Simulation summary

Crystal, Space group, Theory, Calculated min. direct gap [eV]
S, P3_121, HSE06, 3.138